crystal  space group  theory  lowest zone-center optical phonon frequency (negative if imaginary) [cm-1]
Cu₂GaAlS₂Se₂  C2  MACE-MPA-0 (machine-learned potential)  68.45